Formula, Case, Functional, Remark, Arrhenius activation energy of molecular desorption (250 °C) [eV], Log10 of the rate constant of molecular desorption in s⁻¹ (150 °C), Log10 of the rate constant of molecular desorption in s⁻¹ (250 °C), Log10 of the rate constant of molecular desorption in s⁻¹ (350 °C), Log10 of the rate constant of molecular desorption in s⁻¹ (450 °C)
bare C54-TiSi2(001), "dimethylbis(methylcyclopentadienyl)hafnium adsorbed, 1.57 nm² cell", transition-state theory on rev-vdW-DF2//r2SCAN+rVV10, not checked against measurements; includes a rearrangement of the surface; the slab has a lower form, 1.44, 1.1, 4.4, 6.6, 8.2